DFT results

wurtzite AlN (space group P63mc), Y on Al's site, in its lowest form at each charge
functional: r²SCAN
remark: not checked against measurements
relaxation volume in charge state 0: 12.7 Å^3
rate of change of formation energy with (001) in-plane biaxial tensile strain at charge 0: -295 meV/%
dE_f/dε (uniaxial stress ∥ [100], tensile ε > 0, q = 0): -105 meV/%

4H-SiC (space group P63mc), Mn on Si's site, in its lowest form at each charge
functional: r²SCAN
remark: not checked against measurements
Ω_rel for q = +1 with E_F at the valence-band maximum: 1.1 Å^3
relaxation volume ΔV_rel of the +1 charge state, Fermi energy at the conduction band edge: 1.5 Å^3
slope of defect formation energy vs. (001) biaxial tensile strain, charge state +1, Fermi level at VBM: -64 meV/%
dE_f/dε (uniaxial stress ∥ [100], tensile ε > 0, q = +1, E_F = E_VBM): -25 meV/%

InGaZnO4 (space group P2/m), Se on O's site, with its cations ordered, in its lowest form at each charge
functional: r²SCAN
remark: not checked against measurements
relaxation volume in charge state 0: 18.2 Å^3
rate of change of formation energy with (001) in-plane biaxial tensile strain at charge 0: -19 meV/%
dE_f/dε (uniaxial stress ∥ [100], tensile ε > 0, q = 0): -9 meV/%

Si, Ga substitutional paired with a monovacancy, lowest-energy state along the hop path
functional: GGA-PBEsol
remark: the same calculation in r2SCAN missed its lab check
relaxation volume in charge state 0: -14.2 Å^3